B1 aluminum nitride, -3% uniaxial strain along [110], other dimensions held
functional: SCAN+rVV10
calculated band gap: 5.22 eV
expt.: unstrained AlN (2H, P63mc): band gap 6.2 eV (300 K)

barium hexafluoroplumbate (space group R-3)
functional: HSE
calculated band gap: 5.24 eV